DFT results

Task: estimate the DFT-HSE06 result for the neutral Se vacancy (site 4 of 4) in magnesium cadmium zinc selenide Mg4CdZnSe6 [P2/m] (24-atom cell).
Answer: theoretical electronic gap between occupied and empty levels 0.000 eV

Task: estimate the N12 result for NbAu2Ag [R3m] (remark: doubtful: it includes the strain energy of another functional's geometry).
Answer: formation enthalpy 0.00 eV per atom

Q: What does DFT-r2SCAN give for the sodium lithium platinum oxide Na3LiPtO4 [Cm]?
A: The average distance between Li and its 4 nearest neighbours is 2.119 Å and the average distance between Na and its 4 nearest neighbours is 2.303 Å.

Q: What does mBEEF give for Ti2NbRu3 [P4/mmm]?
A: The mean density of states in a window of roughly ±0.4 eV centred on E_F is 0.583 states/eV per atom.

Task: estimate the DFT-HSE06 result for a neutral Tl interstitial in silver thallium rhodium fluoride AgTlRhF6 [P312] (27-atom cell).
Answer: mean density of states in a window of roughly ±0.4 eV centred on E_F 0.140 states/eV per atom, spin polarization P close to the Fermi level -99.96 %, net spin magnetisation per cell 2 μ_B and maximum local spin moment 0.413 μ_B

Task: estimate the DFT-HSE06 result for Sc4AsSe4 [I4/m].
Answer: mean density of states in a window of roughly ±0.4 eV centred on E_F 0.261 states/eV per atom

Task: estimate the DFT-HSE06 result for a (010) slab of lithium calcium iodide Li2CaI4 [C2/m] (11.4 Å film).
Answer: electron affinity 2.17 eV

Q: What does DFT-HSE06 give for O substituting for Cl in Fr2AgInCl6 [Fm-3m] (1 in 24) (remark: doubtful: the run may have ended in a false, metastable or unconverged electronic or spin state)?
A: The substitutional energy is 2.98 eV.

Q: What does DFT-r2SCAN give for V2MoRuCN [C2]?
A: The theoretical band gap E_g is 0.00 eV.

Task: estimate the Stillinger-Weber (force field) result for Cd4HgTe5 [Cm].
Answer: mean atomic volume 33.9 Å3/atom

Q: What does BEEF-vdW give for a substitutional Ga impurity at the Co site (next to 8 Co) in intermetallic Fe3Co5 [R-3m] (1 in 20) (remark: doubtful)?
A: The net spin magnetisation per cell is 65.02 μ_B.

Q: What does rVV10 give for a neutral In-on-Ga antisite defect (site 1 of 2) in GaIn2Se2S [P3m1] (36-atom cell, from the pure elements)?
A: The formation energy is 0.06 eV.